{"compound": "amorphous In-Ga-Zn oxide (In:Ga:Zn = 1:1:2)", "system": "O atom (bonded to 2 Ga and 1 Zn; 3.37 Å from the defect) at interstitial H (charge -1; as H on metal; nearest metals Zn at 1.7 Å, Ga at 1.7 Å, Zn at 2.6 Å, Ga at 3.2 Å and In at 3.3 Å)", "method": "LAK on r²SCAN geometries", "remark": "such values missed their lab check; a learned potential made the glass; usually not the lowest form at this charge; includes a lasting rearrangement of the glass", "quadrupole coupling C_Q of ¹⁷O [MHz]": 4.95}
{"compound": "Mo-doped Ir(111)/bcc Ta(110) coincidence interface", "system": "one solute per 0.77 nm² of interface, lattice-matched at 6:5 surface cells with a 19.5° twist, mismatch strain of 0.8% and -1.3% taken up by Ta", "method": "r2SCAN", "remark": "this method missed its lab check; an idealized interface, with no sites tried inside the Ta; the conductor would break within itself first", "Rice-Wang change in the work of separation per solute atom (negative if embrittling) (solute on the Ir fracture surface) [eV]": -0.50, "change in the work of separation per area (solute on the Ir fracture surface) [J/m²]": -0.10}
{"compound": "reaction Al(dmap)(CH3)* → Al(dmap)* + CH3* on Al/Cu-terminated θ-CuAl2(101)", "system": "dmap: 1-dimethylamino-2-propoxide", "method": "harmonic transition-state theory on optB88-vdW//rev-vdW-DF2", "remark": "the same calculation in rev-vdW-DF2 missed its lab check on barriers", "log10 of the forward rate constant in s⁻¹ (200 °C)": 1.4, "log10 of the forward rate constant in s⁻¹ (300 °C)": 3.3, "log10 of the forward rate constant in s⁻¹ (400 °C)": 4.6, "log10 of the backward rate constant in s⁻¹ (300 °C, per site at unit coverages)": 5.4}
{"compound": "amorphous In-Ga-Zn oxide (In:Ga:Zn = 1:3:6)", "system": "O atom (neighbours Zn at 1.97 Å (which has 4 O), Zn at 2.04 Å (4 O), In at 2.09 Å (5 O), In at 2.33 Å (6 O); 2.45 Å from the defect) at an O vacancy (charge 0; the missing O was bonded to 1 Ga and 3 Zn; nearest metals Ga at 1.4 Å, Zn at 1.7 Å, Zn at 1.8 Å, Zn at 2.5 Å and Zn at 3.5 Å)", "method": "LAK with a full core hole on r²SCAN geometries", "remark": "such values missed their lab check; a learned potential made the glass", "shift of the onset of the O K-edge absorption (relative to the same atom without the defect) [eV]": 0.02, "shift of the centroid of the O K-edge absorption (relative to the same atom without the defect) [eV]": 0.14}
{"compound": "the aqueous oxidation of the Ge-Si bond of GeH2(OH)-SiH3 (a cluster model of SiGe) by ClO⁻", "system": "3 further explicit waters, etchant at 1 mol/L, multistep oxidation", "method": "r²SCAN-D4/SMD//B3LYP-D4", "remark": "this method missed its lab check", "Gibbs energy of the reactant complex relative to the separated reactants (25 °C) [kJ/mol]": 16.6, "Gibbs energy of the intermediate relative to the separated reactants (adduct, 25 °C) [kJ/mol]": 28.7, "Gibbs energy of the second transition state relative to the separated reactants (Si-O forms, Ge-Si breaks and O-Cl breaks, 25 °C) [kJ/mol]": 43.8, "Gibbs energy of the product complex relative to the separated reactants (25 °C) [kJ/mol]": -405.7}
{"compound": "clean Ta(110)", "system": "ordered monolayer of the thiol C6H5F9S (R-SH → RS* + ½ H2, R = 1H,1H,2H,2H-perfluorohexyl), molecules packed at 3.72 per nm², 2 to a cell", "method": "r²SCAN+rVV10 on rev-vdW-DF2 geometries", "remark": "this kind of calculation missed its lab check; such changes were mostly too negative", "change in work function on coating [eV]": -0.62}
{"compound": "IrSi", "space_group": "Pnma", "system": "interstitial Cd", "method": "PBEsol on r²SCAN geometries", "remark": "not checked against measurements; it pushes an atom of Ir off its site", "solution energy (against bulk Cd) [eV]": 3.55}
{"compound": "orthorhombic PdSi", "space_group": "Pnma, orthorhombic", "system": "freestanding 0.17-nm-thick (010)-oriented thin film, 1 monolayer, 300 K, transport along [100]", "method": "PBEsol on rescaled r²SCAN geometries", "remark": "not checked against measurements; as cut, the layer is separate chains rather than a bonded sheet; partly reconstructed from the ideal cut", "ballistic conductance per width [G₀/nm]": 2.34, "ballistic conductance per cross-sectional area [×10¹⁵ S/m²]": 1.06, "ratio to the bulk's ballistic conductance per area": 1.75, "ratio to the bulk's conductivity (at the same constant relaxation time)": 0.787}
{"compound": "initial complex formed between Ta(NH2)3I2 and NH3 in the gas phase before protolytic cleavage to Ta(NH2)4I and HI", "system": "in the singlet electronic state", "method": "ωB97M-V//ωB97X-D3(BJ)", "remark": "not checked against measurements", "enthalpy at 298 K relative to the separated reactants [kJ/mol]": -93.3}
{"compound": "a Ga vacancy with added 2 H near the interface of Al2O3 on GaN(0001)", "system": "3.4 Å into the GaN from interface 1, the Ga face, (0001), of GaN against Al2O3", "method": "TASK", "remark": "one site in one model; includes a wider rearrangement of the stack; the same calculation in HSE06 missed its lab check", "transition level above valence band of GaN (+3/+2) [eV]": 0.71, "transition level above valence band of GaN (+2/-1) [eV]": 0.50}
{"compound": "In-Zn-O in the amorphous phase (In:Zn at. ratio 1:1)", "system": "O atom (bonded to 3 In and 1 Zn at 2.07 to 2.30 Å), defect-free quenched configuration #5", "method": "HSE06 on r²SCAN geometries", "remark": "such values missed their lab check; a learned potential made the glass", "quadrupole coupling C_Q of ¹⁷O [MHz]": 3.71}
{"compound": "clean (010) face of beta-Ga2O3", "system": "etch step *OH + *OH → *O + H2O(g) (H2O forming from OH and a neighbouring OH; once the site has reacted with 2 HF), periodic slab with a lateral area of 1.37 nm²", "method": "r²SCAN+rVV10", "remark": "the saddle covers only a later part of the step; the surface is metastable, as it has a lower form", "change in the cell's outward dipole (at the transition state, from the surface before the step) [e Å]": -0.04}
{"compound": "solid Mn(C5H4tBu)2", "system": "P21/c phase, molecular solid, 2 formula units in each primitive cell", "method": "r²SCAN-D4//rev-vdW-DF2", "remark": "the same calculation in rev-vdW-DF2 missed its lab check on differences between like compounds; melting and decomposition are ignored; this method overstates metal-organics' vapor pressures, on average over tenfold", "log10 of the vapor pressure in Pa (25 °C)": 1.1, "log10 of the vapor pressure in Pa (50 °C)": 2.4, "log10 of the vapor pressure in Pa (100 °C)": 4.3, "log10 of the vapor pressure in Pa (150 °C)": 5.8, "sublimation temperature at a vapor pressure of 1 Torr [K]": 318}
{"compound": "monoclinic ZrO2", "system": "Cl-for-O substitution next to a La-for-Zr substitution, charge -1, spin 1/2, on the O site with 3 Zr at a mean 2.09 Å, about C1 symmetry, nucleus: Zr with 7 O at 2.05 to 2.28 Å, 5.57 Å from the atom with the most spin", "method": "PBEsol on HSE06 geometries", "remark": "hardly checked against measurements for such a metal; the orbital term is left out, and may be large; the isotropic part lacks core polarization", "axial ⁹¹Zr hyperfine coupling b (A∥ = a + 2b) [MHz]": 0.45}
{"compound": "wurtzite-type ZnO with sodium substituted on 25% and boron on 25% of the cation sites", "system": "cell and ions relaxed to zero stress, single Zn24Na12B12O48 SQS cell", "method": "r²SCAN+rVV10", "density [g/cm³]": 4.241, "effective polar phonon frequency (perpendicular to c) [cm-1]": 390, "effective polar phonon frequency (along c) [cm-1]": 417}
{"compound": "the reaction Al(iPr-amd)(C2H5)2* → Al(iPr-amd)(C2H5)* + C2H5* on Al/Cu-terminated η2-CuAl(001) (axes b < c < a)", "system": "iPr-amd: N,N'-diisopropylacetamidinate", "method": "RPBE//rev-vdW-DF2", "remark": "the barrier may be too low, as DFT didn't follow the whole path; the reactant is unbound in this method, so this means little; the top lies below the separated reactants or products", "activation barrier from the adsorbed reactant [eV]": -0.15}
{"compound": "Al(N(CH3)2)3* + Ti(CH3)Cl3* → Al(N(CH3)2)3Cl* + Ti(CH3)Cl2* on the Al-terminated Al3Ti(110) surface", "method": "RPBE//rev-vdW-DF2", "remark": "this method puts whole depositions too far uphill", "reaction energy (each species adsorbed separately) [eV]": 0.59}
{"compound": "amorphous InGaZnO4 (cooled at 3 K/ps)", "system": "O atom (bonded to 2 Ga and 1 Zn; 2.90 Å from the defect) at an O vacancy with one H 3.6 Å away (charge -1; as H on metal; the missing O was bonded to 2 In and 1 Zn; the metals nearest to the vacant site are Zn at 1.4 Å, Ga at 1.5 Å, In at 2.4 Å, Zn at 2.9 Å and Zn at 3.5 Å)", "method": "HSE06 on r²SCAN geometries", "remark": "such values missed their lab check; a learned potential made the glass; metals trap two of the electrons, and in HSE06 such forms are almost never as stable as charge +1", "quadrupole coupling C_Q of ¹⁷O [MHz]": 4.21}
{"compound": "zinc-blende InP", "system": "Mg-for-In substitution next to a P-on-In antisite, charge 0, C1 symmetry, atom: the defect's Mg, with 4 P as neighbours", "method": "r2SCAN", "remark": "further local modes may be missing", "on-site force constant (stiffest axis, with all other atoms held) [eV/Å²]": 7.21, "on-site force constant (middle axis, with all other atoms held) [eV/Å²]": 6.29, "on-site force constant (softest axis, with all other atoms held) [eV/Å²]": 5.10}
{"compound": "a-Al2O3 functionalized with OH at 7.2 groups/nm²", "system": "C atom (in a molecule with no bond to the surface; bonded to 3 H and C; one of 2 alike) of intact adsorbed tricarbonyl(2,3-dimethylbutadiene)ruthenium, coverage = 0.90/nm2", "method": "PBEsol ΔSCF on r²SCAN+rVV10 geometries", "remark": "its lab check passed, but had no case like this; one small patch, and a learned potential made the glass; the surface is metastable, as it has a lower form", "core-level C 1s binding energy (from the vacuum level of the adsorbate-free surface, calibrated to one measured line) [eV]": 290.27}
{"compound": "cubic diamond (C)", "system": "substitutional vanadium dopant, charge 0, spin 1/2, about D2d symmetry, nucleus: C with 4 C at 1.53 to 1.55 Å, 4.37 Å from the atom with the most spin, mean of 8 alike", "method": "HSE06", "principal ¹³C hyperfine value (smallest in size) [MHz]": 0.47, "principal ¹³C hyperfine value (middle in size) [MHz]": 0.52, "principal ¹³C hyperfine value (largest in size) [MHz]": 1.18, "core-polarization part of the isotropic ¹³C hyperfine coupling [MHz]": 0.00}
{"compound": "In2O3 (amorphous)", "system": "metal with a share of the trapped electrons at an O vacancy holding one H (charge -1; with two electrons trapped on metals)", "method": "LAK ΔSCF on r²SCAN geometries", "remark": "not checked against measurements; a learned potential made the glass; without the cell's charged background, about 0.2 eV higher per unit of positive charge; most sites may ionize in a larger cell; some sites aren't minima in HSE06; some sites include a lasting rearrangement of the glass; most sites are probably less stable than at charge +1", "core-level In 3d binding-energy shift (relative to its element's mean in the defect-free film, mean over 17 sites where that is In) [eV]": -0.34, "core-level In 3d binding-energy shift (relative to its element's mean in the defect-free film, lowest of 17 sites where that is In) [eV]": -0.81, "core-level In 3d binding-energy shift (relative to its element's mean in the defect-free film, highest of 17 sites where that is In) [eV]": 0.11, "core-level In 3d binding-energy shift (relative to its element's mean in the defect-free film, mean over the 3 sites where it's bonded to 3 O) [eV]": -0.41, "core-level In 3d binding-energy shift (relative to its element's mean in the defect-free film, mean over the 8 sites where it's bonded to 4 O) [eV]": -0.38, "core-level In 3d binding-energy shift (relative to its element's mean in the defect-free film, mean over the 5 sites where it's bonded to 5 O) [eV]": -0.24}
{"compound": "α-Ga2O3 (R-3c) with Ti at 3.12% of the Ga positions and a dopant density of 1.3 × 10²¹ /cm³", "system": "periodic array of neutral dopants, at the undoped r2SCAN lattice, site symmetry 1", "method": "r2SCAN", "remark": "the same calculation in HSE06 missed its lab check; another form is close in energy, and other methods may prefer it; dopant states pin the Fermi level, so the carrier count is an estimate", "change from spin-orbit coupling in the optical effective mass (undoped host with as many electrons in rigid bands) [%]": 0.0}
{"compound": "clean Ru(0001)", "system": "C atom (in C7H9; bonded to 3 C, and to Ru of the surface) of the adsorbed product of the step Ru(EtCp)2 → Ru(EtCp)* + EtCp*, coverage = 0.99/nm2", "method": "RPBE ΔSCF on r²SCAN+rVV10 geometries", "remark": "not checked against measurements; the product may have lower forms", "core-level C 1s binding-energy shift (relative to C bonded to 3 C and Ru in gaseous Ru(EtCp)2, after adding the adsorbate-free surface's work function) [eV]": -0.38}